Calculated properties

[HSE06] AlK2RbF6 [No. 225]: energy of formation = -3.23 eV per atom
[r²SCAN] CoTcSi [No. 62]: energy of formation = -0.41 eV per atom
[PBEsol] Co2Ni2Zn [I4/mmm]: energy of formation = -0.08 eV per atom
[PBE0] KBiF6 [I4/m]: energy of formation = -2.27 eV per atom
[r²SCAN] CuK3F5 [No. 2]: energy of formation = -2.61 eV per atom
[r²SCAN] Pt3Mg4Gd [No. 71]: energy of formation = -0.81 eV per atom
[r²SCAN+U] NaMo2O13P3 [No. 2]: energy of formation = -2.31 eV per atom
[PBEsol] Mn2P [No. 189]: energy of formation = -0.54 eV per atom
[r²SCAN+U] V2CrCsO7 [No. 13]: energy of formation = -2.39 eV per atom
[r²SCAN+rVV10] NaFePdF6 [P312]: energy of formation = -2.32 eV per atom
[r²SCAN+rVV10] BPS3 [No. 198]: energy of formation = -0.32 eV per atom
[PBE] Ir2RbO6 [No. 227]: energy of formation = -0.93 eV per atom